Relaxed structures from a DFT study of Si2H6 adsorbed on Co/Si-terminated CoSi(100) precovered with 1.3 iPr-amd per nm²

They can include metastable forms and reference structures, such as a clean host or a free molecule. Learned potentials proposed many of the starting structures, and made any amorphous part.

A slab (C16Co64H40N4Si66), relaxed in rev-vdW-DF2 with the first 64 atoms held:
190
Lattice="12.4992 0 0 0 12.4992 0 0 0 27.5" pbc="T T F"
Co 0 2.219 6
Co 6.25 2.219 6
Co 3.125 5.344 6
Co 9.374 5.344 6
Co 0 8.469 6
Co 6.25 8.469 6
Co 3.125 11.594 6
Co 9.374 11.594 6
Si 0.983 0 6.055
Si 7.232 0 6.055
Si 4.107 3.125 6.055
Si 10.357 3.125 6.055
Si 0.983 6.25 6.055
Si 7.232 6.25 6.055
Si 4.107 9.374 6.055
Si 10.357 9.374 6.055
Si 4.687 0.58 6.874
Si 10.937 0.58 6.874
Co 2.468 1.562 6.929
Co 8.718 1.562 6.929
Si 1.562 3.704 6.874
Si 7.812 3.704 6.874
Co 5.593 4.687 6.929
Co 11.842 4.687 6.929
Si 4.687 6.829 6.874
Si 10.937 6.829 6.874
Co 2.468 7.812 6.929
Co 8.718 7.812 6.929
Si 1.562 9.954 6.874
Si 7.812 9.954 6.874
Co 5.593 10.937 6.929
Co 11.842 10.937 6.929
Co 4.687 2.468 8.21
Co 10.937 2.468 8.21
Co 1.562 5.593 8.21
Co 7.812 5.593 8.21
Co 4.687 8.718 8.21
Co 10.937 8.718 8.21
Co 1.562 11.842 8.21
Co 7.812 11.842 8.21
Si 0.58 1.562 8.264
Si 6.829 1.562 8.264
Si 3.704 4.687 8.264
Si 9.954 4.687 8.264
Si 0.58 7.812 8.264
Si 6.829 7.812 8.264
Si 3.704 10.937 8.264
Si 9.954 10.937 8.264
Co 5.344 0 9.138
Co 11.594 0 9.138
Si 3.125 0.983 9.084
Si 9.374 0.983 9.084
Co 2.219 3.125 9.138
Co 8.469 3.125 9.138
Si 0 4.107 9.084
Si 6.25 4.107 9.084
Co 5.344 6.25 9.138
Co 11.594 6.25 9.138
Si 3.125 7.232 9.084
Si 9.374 7.232 9.084
Co 2.219 9.374 9.138
Co 8.469 9.374 9.138
Si 0 10.357 9.084
Si 6.25 10.357 9.084
Co 0.013 2.227 10.423
Co 6.27 2.225 10.422
Co 3.13 5.333 10.412
Co 9.394 5.346 10.429
Co 0.009 8.464 10.429
Co 6.264 8.46 10.423
Co 3.135 11.597 10.424
Co 9.392 11.599 10.424
Si 0.981 0.002 10.49
Si 7.244 0.003 10.491
Si 4.112 3.128 10.481
Si 10.362 3.122 10.505
Si 0.976 6.243 10.481
Si 7.243 6.255 10.496
Si 4.108 9.368 10.48
Si 10.356 9.366 10.495
Si 4.697 0.562 11.291
Si 10.962 0.565 11.336
Co 8.758 1.521 11.338
Co 2.462 1.551 11.341
Si 1.579 3.683 11.311
Si 7.837 3.705 11.279
Co 5.594 4.697 11.334
Si 4.694 6.816 11.299
Si 10.945 6.807 11.349
Co 2.472 7.773 11.289
Co 8.74 7.781 11.337
Si 1.572 9.93 11.292
Si 7.819 9.96 11.279
Co 5.603 10.909 11.287
Co 11.842 10.933 11.333
Co 11.837 4.699 11.356
Co 4.728 2.473 12.58
Co 10.98 2.466 12.624
Co 1.592 5.583 12.592
Co 7.877 5.627 12.617
Co 4.717 8.71 12.592
Co 10.949 8.695 12.608
Co 1.607 11.827 12.598
Co 7.873 11.888 12.614
Si 6.848 1.535 12.785
Si 3.702 4.642 12.818
Si 0.566 7.734 12.844
Si 6.841 7.772 12.816
Si 9.982 10.937 12.843
Si 0.595 1.496 12.853
Si 9.983 4.692 12.891
Si 3.732 10.886 12.855
Co 8.464 3.087 13.345
Co 8.438 9.363 13.348
Si 3.234 0.877 13.443
Si 0.083 4.011 13.439
Si 6.369 4.032 13.41
Si 3.19 7.18 13.413
Co 2.199 9.282 13.4
Si 0.079 10.228 13.418
Si 6.329 10.317 13.405
Co 5.337 12.432 13.398
Si 9.533 0.932 13.637
Co 2.279 2.983 13.56
Co 5.332 6.125 13.551
Si 9.467 7.212 13.643
Co 11.628 12.356 13.572
Co 11.604 6.108 13.677
H 5.72 6.66 14.924
H 1.776 2.772 14.977
H 7.672 1.914 15.198
H 1.731 5.644 15.32
H 7.358 7.758 15.317
H 8.612 9.928 15.418
H 1.007 11.963 15.389
N 9.394 0.862 15.465
N 9.334 7.314 15.482
N 11.542 12.494 15.508
Si 3.399 3.313 15.584
Si 4.866 5.233 15.618
N 11.458 6.367 15.62
H 4.27 2.132 15.93
H 12.304 3.727 15.875
H 6.943 12.231 15.916
C 8.194 1.489 16.082
H 1.489 7.244 16.056
C 8.118 7.899 16.102
H 12.175 9.956 16.093
C 10.475 0.421 16.166
C 1.388 6.159 16.228
C 10.443 7.011 16.195
C 0.284 12.048 16.213
C 8.203 9.414 16.318
H 6.033 4.68 16.398
H 9.197 3.375 16.465
H 7.195 9.82 16.495
C 12.453 5.809 16.573
H 4.234 6.173 16.615
C 7.201 0.49 16.674
H 0.833 1.583 16.762
C 12.2 4.318 16.801
C 0.163 10.64 16.808
H 2.627 3.492 16.876
H 6.276 1.02 16.95
C 8.47 2.713 16.961
H 1.17 10.243 17.015
H 7.531 3.276 17.072
H 2.046 5.874 17.059
C 0.913 0.567 17.173
H 11.176 4.159 17.175
H 7.699 6.058 17.189
H 8.844 9.712 17.163
H 1.986 0.338 17.27
C 7.569 7.141 17.318
H 6.488 7.335 17.391
H 0.416 3.921 17.536
H 12.286 6.267 17.553
C 10.533 7.483 17.635
H 7.572 12.467 17.569
C 10.427 0.455 17.674
H 12.091 10.61 17.748
H 11.515 7.939 17.817
H 9.785 8.244 17.844
H 9.403 0.354 18.039
H 8.834 2.472 17.968
H 10.832 1.405 18.052
H 11.02 12.144 18.104
H 0.483 0.561 18.183
H 8.018 7.441 18.274
H 10.391 6.665 18.357

A slab (C16Co64H40N4Si66), relaxed in rev-vdW-DF2 with the first 64 atoms held:
190
Lattice="12.4992 0 0 0 12.4992 0 0 0 27.5" pbc="T T F"
Co 0 2.219 6
Co 6.25 2.219 6
Co 3.125 5.344 6
Co 9.374 5.344 6
Co 0 8.469 6
Co 6.25 8.469 6
Co 3.125 11.594 6
Co 9.374 11.594 6
Si 0.983 0 6.055
Si 7.232 0 6.055
Si 4.107 3.125 6.055
Si 10.357 3.125 6.055
Si 0.983 6.25 6.055
Si 7.232 6.25 6.055
Si 4.107 9.374 6.055
Si 10.357 9.374 6.055
Si 4.687 0.58 6.874
Si 10.937 0.58 6.874
Co 2.468 1.562 6.929
Co 8.718 1.562 6.929
Si 1.562 3.704 6.874
Si 7.812 3.704 6.874
Co 5.593 4.687 6.929
Co 11.842 4.687 6.929
Si 4.687 6.829 6.874
Si 10.937 6.829 6.874
Co 2.468 7.812 6.929
Co 8.718 7.812 6.929
Si 1.562 9.954 6.874
Si 7.812 9.954 6.874
Co 5.593 10.937 6.929
Co 11.842 10.937 6.929
Co 4.687 2.468 8.21
Co 10.937 2.468 8.21
Co 1.562 5.593 8.21
Co 7.812 5.593 8.21
Co 4.687 8.718 8.21
Co 10.937 8.718 8.21
Co 1.562 11.842 8.21
Co 7.812 11.842 8.21
Si 0.58 1.562 8.264
Si 6.829 1.562 8.264
Si 3.704 4.687 8.264
Si 9.954 4.687 8.264
Si 0.58 7.812 8.264
Si 6.829 7.812 8.264
Si 3.704 10.937 8.264
Si 9.954 10.937 8.264
Co 5.344 0 9.138
Co 11.594 0 9.138
Si 3.125 0.983 9.084
Si 9.374 0.983 9.084
Co 2.219 3.125 9.138
Co 8.469 3.125 9.138
Si 0 4.107 9.084
Si 6.25 4.107 9.084
Co 5.344 6.25 9.138
Co 11.594 6.25 9.138
Si 3.125 7.232 9.084
Si 9.374 7.232 9.084
Co 2.219 9.374 9.138
Co 8.469 9.374 9.138
Si 0 10.357 9.084
Si 6.25 10.357 9.084
Co 0.006 2.226 10.431
Co 6.274 2.232 10.43
Co 3.132 5.335 10.408
Co 9.395 5.348 10.424
Co 0.004 8.454 10.425
Co 6.262 8.466 10.412
Co 3.139 11.589 10.425
Co 9.388 11.605 10.433
Si 7.245 0.013 10.499
Si 4.111 3.123 10.493
Si 10.363 3.128 10.518
Si 0.976 6.23 10.488
Si 7.244 6.25 10.482
Si 4.111 9.372 10.48
Si 10.353 9.376 10.48
Si 0.979 12.497 10.491
Si 4.708 0.568 11.293
Si 10.937 0.571 11.316
Co 2.494 1.52 11.308
Si 1.558 3.68 11.301
Si 7.856 3.683 11.326
Co 5.59 4.695 11.328
Si 4.693 6.819 11.29
Si 10.949 6.803 11.334
Co 2.477 7.779 11.284
Co 8.709 7.814 11.343
Si 1.568 9.94 11.288
Si 7.827 9.945 11.315
Co 5.605 10.914 11.291
Co 11.853 10.906 11.293
Co 8.736 1.556 11.37
Co 11.847 4.68 11.373
Co 4.77 2.48 12.613
Co 10.98 2.469 12.644
Co 1.606 5.575 12.6
Co 7.869 5.592 12.595
Co 4.722 8.711 12.598
Co 10.946 8.735 12.586
Co 1.62 11.845 12.6
Co 7.851 11.835 12.616
Si 0.591 1.565 12.83
Si 3.729 4.657 12.839
Si 6.842 7.748 12.825
Si 0.569 7.765 12.772
Si 6.896 1.511 12.873
Si 9.988 4.625 12.877
Si 3.733 10.889 12.859
Si 9.957 10.923 12.855
Si 3.251 0.902 13.434
Co 2.266 3.017 13.365
Si 6.337 4.051 13.402
Si 3.173 7.162 13.399
Co 2.19 9.287 13.398
Si 0.084 10.288 13.414
Si 6.297 10.325 13.413
Co 5.345 12.437 13.402
Co 11.63 12.416 13.378
Co 5.341 6.163 13.542
Si 9.458 7.155 13.459
Co 8.455 3.023 13.585
Co 11.596 6.184 13.578
Co 8.441 9.229 13.574
Si 9.498 0.92 13.67
Si 0.118 4.095 13.659
H 5.019 5.564 14.902
H 8.904 9.616 14.977
H 1.801 2.739 15.078
H 11.459 8.273 15.381
H 9.47 11.327 15.427
N 9.464 0.852 15.506
N 8.595 2.996 15.515
N 0.318 4.126 15.497
H 7.534 4.746 15.495
N 11.998 6.302 15.513
H 1.439 8.176 15.535
Si 5.647 7.172 15.584
Si 7.439 8.783 15.605
H 11.836 12.031 15.702
C 1.4 3.247 16.015
H 2.846 4.875 16.046
H 4.416 7.898 16.069
C 9.19 2.004 16.167
C 12.471 5.26 16.175
C 11.911 7.646 16.167
H 6.743 9.994 16.185
C 9.717 12.068 16.204
H 0.08 1.572 16.257
H 6.064 2.951 16.303
C 7.918 4.079 16.28
C 0.808 8.218 16.441
H 3.484 3.298 16.561
C 2.611 3.965 16.619
H 9.727 5.219 16.59
C 11.178 11.805 16.566
H 0.725 9.274 16.742
C 0.898 2.049 16.811
H 6 6.33 16.789
H 8.272 8.296 16.763
H 11.308 10.737 16.797
H 1.708 1.313 16.938
C 6.701 3.506 17.013
C 8.797 4.996 17.133
H 7.718 12.033 17.061
H 1.341 7.685 17.242
H 8.254 5.942 17.278
H 10.082 7.237 17.313
C 11.011 7.807 17.401
C 8.748 11.782 17.356
H 11.539 12.381 17.43
H 6.106 4.319 17.451
H 10.725 8.866 17.48
C 9.702 2.175 17.579
H 10.377 3.041 17.589
H 8.773 10.707 17.584
H 2.473 4.237 17.675
C 0.066 5.236 17.685
H 0.529 2.324 17.81
H 6.984 2.814 17.82
H 10.278 1.31 17.903
H 0.397 4.264 18.049
H 9.039 4.603 18.129
H 11.568 5.422 18.102
H 0.742 6.003 18.083
H 8.906 2.358 18.311
H 11.512 7.542 18.342
H 8.989 12.318 18.283

A slab (C16Co64H40N4Si66), relaxed in rev-vdW-DF2 with the first 64 atoms held:
190
Lattice="12.4992 0 0 0 12.4992 0 0 0 27.5" pbc="T T F"
Co 0 2.219 6
Co 6.25 2.219 6
Co 3.125 5.344 6
Co 9.374 5.344 6
Co 0 8.469 6
Co 6.25 8.469 6
Co 3.125 11.594 6
Co 9.374 11.594 6
Si 0.983 0 6.055
Si 7.232 0 6.055
Si 4.107 3.125 6.055
Si 10.357 3.125 6.055
Si 0.983 6.25 6.055
Si 7.232 6.25 6.055
Si 4.107 9.374 6.055
Si 10.357 9.374 6.055
Si 4.687 0.58 6.874
Si 10.937 0.58 6.874
Co 2.468 1.562 6.929
Co 8.718 1.562 6.929
Si 1.562 3.704 6.874
Si 7.812 3.704 6.874
Co 5.593 4.687 6.929
Co 11.842 4.687 6.929
Si 4.687 6.829 6.874
Si 10.937 6.829 6.874
Co 2.468 7.812 6.929
Co 8.718 7.812 6.929
Si 1.562 9.954 6.874
Si 7.812 9.954 6.874
Co 5.593 10.937 6.929
Co 11.842 10.937 6.929
Co 4.687 2.468 8.21
Co 10.937 2.468 8.21
Co 1.562 5.593 8.21
Co 7.812 5.593 8.21
Co 4.687 8.718 8.21
Co 10.937 8.718 8.21
Co 1.562 11.842 8.21
Co 7.812 11.842 8.21
Si 0.58 1.562 8.264
Si 6.829 1.562 8.264
Si 3.704 4.687 8.264
Si 9.954 4.687 8.264
Si 0.58 7.812 8.264
Si 6.829 7.812 8.264
Si 3.704 10.937 8.264
Si 9.954 10.937 8.264
Co 5.344 0 9.138
Co 11.594 0 9.138
Si 3.125 0.983 9.084
Si 9.374 0.983 9.084
Co 2.219 3.125 9.138
Co 8.469 3.125 9.138
Si 0 4.107 9.084
Si 6.25 4.107 9.084
Co 5.344 6.25 9.138
Co 11.594 6.25 9.138
Si 3.125 7.232 9.084
Si 9.374 7.232 9.084
Co 2.219 9.374 9.138
Co 8.469 9.374 9.138
Si 0 10.357 9.084
Si 6.25 10.357 9.084
Co 0.012 2.209 10.413
Co 6.269 2.212 10.423
Co 3.139 5.349 10.421
Co 9.388 5.331 10.422
Co 0.013 8.483 10.425
Co 6.269 8.467 10.421
Co 3.131 11.597 10.433
Co 9.389 11.607 10.427
Si 7.241 0.001 10.506
Si 4.112 3.12 10.483
Si 10.36 3.12 10.473
Si 7.23 6.242 10.482
Si 0.988 6.261 10.477
Si 4.11 9.375 10.48
Si 10.36 9.384 10.498
Si 0.98 12.484 10.508
Si 4.703 0.557 11.296
Si 10.962 0.558 11.318
Co 2.462 1.561 11.348
Si 1.569 3.702 11.289
Si 7.837 3.674 11.323
Co 5.61 4.636 11.326
Co 11.845 4.671 11.279
Si 4.711 6.815 11.297
Si 10.934 6.82 11.29
Co 2.477 7.81 11.336
Co 8.725 7.788 11.294
Si 1.567 9.928 11.35
Si 7.825 9.95 11.303
Co 5.625 10.905 11.305
Co 8.721 1.569 11.36
Co 11.841 10.92 11.378
Co 4.726 2.457 12.587
Co 10.973 2.481 12.582
Co 1.587 5.603 12.586
Co 7.824 5.568 12.574
Co 4.745 8.742 12.582
Co 10.984 8.716 12.601
Co 1.562 11.808 12.635
Co 7.883 11.864 12.643
Si 0.583 1.522 12.818
Si 3.708 4.65 12.798
Si 9.944 4.639 12.826
Si 0.605 7.789 12.83
Si 3.706 10.893 12.787
Si 6.849 1.539 12.877
Si 6.861 7.782 12.876
Si 10.009 10.907 12.875
Si 0.051 4.081 13.389
Co 5.328 6.183 13.374
Co 11.56 6.189 13.407
Si 3.242 7.152 13.442
Si 9.423 7.155 13.42
Co 8.468 9.317 13.402
Co 5.322 12.422 13.409
Si 3.212 0.896 13.454
Si 9.485 0.931 13.459
Co 2.2 3.03 13.508
Si 6.323 4.006 13.51
Si 6.359 10.307 13.461
Co 8.492 3.007 13.631
Co 2.273 9.248 13.551
Co 11.652 12.4 13.571
Si 0.09 10.186 13.72
H 2.511 3.685 14.846
H 11.154 12.064 14.957
H 10.494 9.295 15.217
H 4.288 9.789 15.222
H 4.324 3.355 15.291
N 6.139 4.304 15.271
H 11.118 3.017 15.468
N 8.327 3.517 15.539
N 2.283 9.518 15.48
N 12.48 9.65 15.502
Si 0.158 0.496 15.563
Si 1.576 2.411 15.628
H 11.606 7.132 15.655
H 9.512 1.032 16.011
C 7.344 4.284 15.96
H 1.176 11.987 15.986
C 4.998 3.738 16.071
H 10.783 4.632 16.134
C 11.183 9.227 16.081
C 3.625 9.714 16.098
H 5.925 1.777 16.244
H 3.863 5.57 16.218
H 4.088 7.607 16.194
C 1.16 9.579 16.176
H 3.457 11.879 16.225
C 10.714 3.552 16.34
H 2.656 1.897 16.546
H 0.935 3.492 16.458
C 11.19 7.747 16.478
C 9.289 3.125 16.607
H 10.158 7.409 16.663
H 11.833 0.649 16.822
C 3.818 11.041 16.839
C 9.149 1.623 16.865
C 5.433 2.521 16.892
C 4.216 4.765 16.879
C 4.139 8.487 16.85
H 10.646 11.185 16.896
H 8.1 1.35 17.047
H 6.805 6.074 16.968
H 4.898 11.191 17.005
H 5.198 8.644 17.112
H 11.344 3.317 17.209
C 7.439 5.199 17.163
H 9.492 9.879 17.241
C 10.564 10.122 17.163
H 4.546 2.049 17.335
H 3.334 4.281 17.324
H 8.47 5.546 17.31
H 11.781 7.535 17.382
H 8.968 3.611 17.539
H 9.749 1.345 17.744
H 6.119 2.781 17.714
H 4.801 5.211 17.696
C 1.134 9.649 17.682
H 3.59 8.257 17.775
H 3.319 11.093 17.817
H 0.819 10.658 17.991
H 7.095 4.737 18.101
H 0.414 8.935 18.094
H 2.107 9.435 18.122
H 11.009 9.983 18.157

A slab (C16Co64H40N4Si66), relaxed in rev-vdW-DF2 with the first 64 atoms held:
190
Lattice="12.4992 0 0 0 12.4992 0 0 0 27.5" pbc="T T F"
Co 0 2.219 6
Co 6.25 2.219 6
Co 3.125 5.344 6
Co 9.374 5.344 6
Co 0 8.469 6
Co 6.25 8.469 6
Co 3.125 11.594 6
Co 9.374 11.594 6
Si 0.983 0 6.055
Si 7.232 0 6.055
Si 4.107 3.125 6.055
Si 10.357 3.125 6.055
Si 0.983 6.25 6.055
Si 7.232 6.25 6.055
Si 4.107 9.374 6.055
Si 10.357 9.374 6.055
Si 4.687 0.58 6.874
Si 10.937 0.58 6.874
Co 2.468 1.562 6.929
Co 8.718 1.562 6.929
Si 1.562 3.704 6.874
Si 7.812 3.704 6.874
Co 5.593 4.687 6.929
Co 11.842 4.687 6.929
Si 4.687 6.829 6.874
Si 10.937 6.829 6.874
Co 2.468 7.812 6.929
Co 8.718 7.812 6.929
Si 1.562 9.954 6.874
Si 7.812 9.954 6.874
Co 5.593 10.937 6.929
Co 11.842 10.937 6.929
Co 4.687 2.468 8.21
Co 10.937 2.468 8.21
Co 1.562 5.593 8.21
Co 7.812 5.593 8.21
Co 4.687 8.718 8.21
Co 10.937 8.718 8.21
Co 1.562 11.842 8.21
Co 7.812 11.842 8.21
Si 0.58 1.562 8.264
Si 6.829 1.562 8.264
Si 3.704 4.687 8.264
Si 9.954 4.687 8.264
Si 0.58 7.812 8.264
Si 6.829 7.812 8.264
Si 3.704 10.937 8.264
Si 9.954 10.937 8.264
Co 5.344 0 9.138
Co 11.594 0 9.138
Si 3.125 0.983 9.084
Si 9.374 0.983 9.084
Co 2.219 3.125 9.138
Co 8.469 3.125 9.138
Si 0 4.107 9.084
Si 6.25 4.107 9.084
Co 5.344 6.25 9.138
Co 11.594 6.25 9.138
Si 3.125 7.232 9.084
Si 9.374 7.232 9.084
Co 2.219 9.374 9.138
Co 8.469 9.374 9.138
Si 0 10.357 9.084
Si 6.25 10.357 9.084
Co 0.009 2.218 10.422
Co 6.263 2.212 10.418
Co 3.138 5.345 10.429
Co 9.384 5.355 10.431
Co 0.018 8.473 10.429
Co 6.26 8.473 10.422
Co 3.13 11.591 10.422
Co 9.394 11.585 10.422
Si 7.236 0.004 10.477
Si 4.107 3.123 10.478
Si 10.361 3.122 10.491
Si 0.982 6.247 10.498
Si 7.236 6.25 10.496
Si 4.107 9.376 10.486
Si 10.37 9.384 10.502
Si 0.979 12.487 10.496
Si 4.695 0.566 11.288
Si 10.942 0.574 11.294
Co 8.731 1.538 11.296
Co 2.455 1.564 11.324
Si 1.572 3.685 11.328
Si 7.812 3.691 11.302
Co 5.611 4.643 11.304
Co 11.863 4.646 11.33
Si 4.703 6.812 11.289
Si 10.956 6.84 11.278
Co 2.472 7.817 11.339
Co 8.724 7.823 11.345
Si 1.579 9.929 11.345
Si 7.826 9.949 11.286
Co 5.577 10.937 11.333
Co 11.874 10.903 11.344
Co 4.717 2.44 12.579
Co 10.983 2.499 12.612
Co 1.571 5.574 12.604
Co 7.849 5.61 12.625
Co 4.74 8.727 12.607
Co 11.007 8.768 12.632
Co 1.584 11.82 12.617
Co 7.841 11.831 12.579
Si 0.589 1.558 12.837
Si 3.706 4.606 12.821
Si 9.975 4.656 12.791
Si 6.842 7.752 12.828
Si 3.684 10.861 12.843
Si 9.971 10.914 12.832
Si 6.854 1.523 12.855
Si 0.618 7.817 12.887
Co 11.587 6.227 13.335
Si 3.162 0.876 13.405
Si 9.446 0.942 13.438
Co 8.446 3.065 13.41
Co 5.321 6.152 13.391
Si 3.206 7.088 13.403
Si 9.495 7.166 13.431
Si 6.314 10.297 13.432
Co 11.567 12.47 13.378
Si 6.335 4.034 13.464
Co 5.333 12.406 13.526
Co 2.226 2.992 13.576
Si 0.106 4.048 13.618
Co 2.287 9.18 13.643
Co 8.444 9.284 13.552
Si 0.152 10.318 13.657
H 5.096 0.553 14.886
H 8.915 8.718 14.898
H 10.54 4.619 15.186
H 4.101 2.663 15.369
N 12.45 3.98 15.45
H 10.617 10.625 15.42
N 2.147 3.238 15.494
H 4.949 8.956 15.493
N 0.128 10.356 15.494
H 11.681 0.374 15.641
H 4.527 7.244 15.593
N 2.225 9.326 15.576
Si 7.743 10.009 15.577
Si 5.872 11.653 15.614
H 10.318 2.42 16.121
C 11.167 4.404 16.069
C 4.491 8.201 16.141
H 8.672 11.036 16.147
C 3.408 2.864 16.2
C 1.074 3.661 16.151
H 11.794 6.477 16.242
H 2.129 6.679 16.166
C 1.255 10.025 16.17
C 11.391 10.784 16.191
H 2.865 0.765 16.285
H 4.13 4.901 16.366
H 4.74 11.125 16.449
H 6.631 0.104 16.509
C 11.329 12.28 16.511
C 3.081 8.589 16.562
H 10.286 0.07 16.709
H 7.423 9.044 16.689
C 10.414 3.285 16.791
C 11.218 5.738 16.824
H 10.191 6.124 16.926
C 3.281 1.537 16.955
H 9.398 3.639 17.029
C 4.093 3.99 16.983
C 2.312 7.346 17.026
H 5.111 8.087 17.044
H 11.061 8.813 17.037
H 5.132 3.686 17.186
H 4.277 1.203 17.281
H 11.934 0.088 17.379
H 3.226 9.248 17.428
C 10.994 9.866 17.352
H 1.336 7.608 17.463
C 1.071 3.866 17.646
H 9.95 10.07 17.627
C 1.44 10.54 17.585
H 10.876 2.95 17.73
H 2.441 10.989 17.666
H 2.637 1.586 17.844
H 11.649 5.666 17.831
H 2.899 6.793 17.776
H 0.714 11.318 17.816
H 3.623 4.235 17.944
H 1.318 4.913 17.877
H 1.802 3.232 18.147
H 0.089 3.655 18.075
H 11.6 10 18.257
H 1.355 9.757 18.351

A slab (C16Co64H40N4Si66), relaxed in rev-vdW-DF2 with the first 64 atoms held:
190
Lattice="12.4992 0 0 0 12.4992 0 0 0 27.5" pbc="T T F"
Co 0 2.219 6
Co 6.25 2.219 6
Co 3.125 5.344 6
Co 9.374 5.344 6
Co 0 8.469 6
Co 6.25 8.469 6
Co 3.125 11.594 6
Co 9.374 11.594 6
Si 0.983 0 6.055
Si 7.232 0 6.055
Si 4.107 3.125 6.055
Si 10.357 3.125 6.055
Si 0.983 6.25 6.055
Si 7.232 6.25 6.055
Si 4.107 9.374 6.055
Si 10.357 9.374 6.055
Si 4.687 0.58 6.874
Si 10.937 0.58 6.874
Co 2.468 1.562 6.929
Co 8.718 1.562 6.929
Si 1.562 3.704 6.874
Si 7.812 3.704 6.874
Co 5.593 4.687 6.929
Co 11.842 4.687 6.929
Si 4.687 6.829 6.874
Si 10.937 6.829 6.874
Co 2.468 7.812 6.929
Co 8.718 7.812 6.929
Si 1.562 9.954 6.874
Si 7.812 9.954 6.874
Co 5.593 10.937 6.929
Co 11.842 10.937 6.929
Co 4.687 2.468 8.21
Co 10.937 2.468 8.21
Co 1.562 5.593 8.21
Co 7.812 5.593 8.21
Co 4.687 8.718 8.21
Co 10.937 8.718 8.21
Co 1.562 11.842 8.21
Co 7.812 11.842 8.21
Si 0.58 1.562 8.264
Si 6.829 1.562 8.264
Si 3.704 4.687 8.264
Si 9.954 4.687 8.264
Si 0.58 7.812 8.264
Si 6.829 7.812 8.264
Si 3.704 10.937 8.264
Si 9.954 10.937 8.264
Co 5.344 0 9.138
Co 11.594 0 9.138
Si 3.125 0.983 9.084
Si 9.374 0.983 9.084
Co 2.219 3.125 9.138
Co 8.469 3.125 9.138
Si 0 4.107 9.084
Si 6.25 4.107 9.084
Co 5.344 6.25 9.138
Co 11.594 6.25 9.138
Si 3.125 7.232 9.084
Si 9.374 7.232 9.084
Co 2.219 9.374 9.138
Co 8.469 9.374 9.138
Si 0 10.357 9.084
Si 6.25 10.357 9.084
Co 0.011 2.21 10.42
Co 6.262 2.218 10.425
Co 3.14 5.349 10.426
Co 9.386 5.349 10.424
Co 0.019 8.473 10.424
Co 6.264 8.475 10.421
Co 3.143 11.594 10.428
Co 9.381 11.584 10.413
Si 0.993 0.004 10.497
Si 4.106 3.121 10.489
Si 10.357 3.12 10.482
Si 0.994 6.25 10.497
Si 7.232 6.251 10.49
Si 4.111 9.367 10.5
Si 10.363 9.379 10.482
Si 7.228 12.493 10.481
Si 4.701 0.558 11.335
Si 10.94 0.569 11.302
Co 2.491 1.526 11.34
Co 8.721 1.524 11.292
Si 1.565 3.711 11.281
Si 7.823 3.682 11.294
Co 5.593 4.684 11.335
Co 11.852 4.662 11.291
Si 4.712 6.809 11.335
Si 10.946 6.814 11.294
Co 2.507 7.768 11.344
Co 8.713 7.804 11.343
Si 7.832 9.934 11.309
Si 1.585 9.954 11.284
Co 5.593 10.94 11.343
Co 11.845 10.946 11.334
Co 4.704 2.457 12.591
Co 10.959 2.463 12.595
Co 1.626 5.636 12.63
Co 7.858 5.58 12.597
Co 4.729 8.71 12.616
Co 10.976 8.729 12.586
Co 7.847 11.831 12.597
Co 1.631 11.876 12.62
Si 0.58 1.518 12.804
Si 6.825 1.494 12.837
Si 6.848 7.744 12.85
Si 0.594 7.785 12.784
Si 9.955 10.896 12.825
Si 9.982 4.64 12.857
Si 3.73 4.677 12.857
Si 3.731 10.93 12.874
Co 2.171 3.087 13.341
Si 9.425 0.927 13.432
Co 8.45 3.036 13.407
Si 6.332 3.982 13.425
Si 0.073 4.073 13.418
Co 11.583 6.19 13.404
Si 9.481 7.136 13.448
Co 2.207 9.331 13.353
Si 6.328 10.245 13.424
Si 0.112 10.292 13.421
Co 11.59 12.384 13.537
Si 3.272 0.956 13.627
Co 5.386 6.103 13.574
Si 3.299 7.177 13.636
Co 8.518 9.245 13.568
Co 5.369 12.357 13.604
H 12.005 0.443 14.894
H 8.027 8.99 14.984
H 1.709 2.448 15.072
H 1.554 8.346 15.16
H 7.303 5.785 15.381
N 5.287 0.072 15.537
N 3.226 1.124 15.454
N 5.33 6.278 15.51
N 3.196 7.176 15.466
H 7.147 11.717 15.518
Si 9.608 9.663 15.586
Si 11.009 11.623 15.614
H 3.742 3.746 15.881
H 0.688 6.216 15.946
C 2.277 2.133 15.996
H 10.488 8.509 15.99
H 6.123 3.733 16.111
C 2.043 7.905 16.064
C 4.277 0.647 16.172
C 6.586 5.865 16.211
C 4.274 6.735 16.168
H 5.648 9.939 16.164
C 6.417 11.965 16.303
H 10.217 0.115 16.434
H 3.206 9.702 16.448
C 2.925 3.411 16.536
H 2.166 4.208 16.558
H 12.106 11.193 16.567
H 0.959 0.539 16.703
H 7.328 1.391 16.733
C 0.977 6.994 16.672
H 7.069 7.92 16.744
H 0.249 2.169 16.76
C 6.517 4.468 16.833
C 1.175 1.593 16.919
H 0.081 7.589 16.907
C 2.395 9.127 16.919
H 8.82 9.891 16.86
C 6.006 10.635 16.943
H 1.509 9.779 16.969
H 7.534 4.146 17.108
C 7.181 0.42 17.231
H 8.279 6.721 17.229
C 7.197 6.91 17.154
H 6.874 10.178 17.438
H 8.177 12.49 17.414
H 3.307 3.288 17.56
H 1.304 6.498 17.598
C 4.238 0.814 17.673
H 5.893 4.42 17.739
C 4.229 6.789 17.676
H 5.201 10.735 17.684
H 2.682 8.879 17.95
H 3.207 0.883 18.024
H 1.432 1.693 17.985
H 4.771 1.727 17.975
H 3.202 6.703 18.037
H 4.643 7.738 18.046
H 4.811 5.975 18.113
H 6.712 0.59 18.207
H 6.789 6.889 18.174
H 4.71 12.474 18.183
